DFT results

Task: estimate the r2SCAN meta-GGA result for TiAs (P63/mmc).
Answer: electron-phonon resistivity at 300 K 36.9 μΩ-cm

Q: What does r2SCAN meta-GGA give for Sc2Ti3N4 (P-3m1) (at the lattice parameters of Sc2Hf3N4)?
A: The electron-phonon resistivity at 300 K is 73.6 μΩ-cm.

Q: What does DFT (PBEsol) give for TiIr2 (Cmmm)?
A: The electron-phonon resistivity at 300 K is 15.0 μΩ-cm.

Q: What does r2SCAN meta-GGA give for MgTiCuPt (I-4m2) (on the lattice of MgTiIrPt)?
A: The electron-phonon resistivity at 300 K is 31.9 μΩ-cm.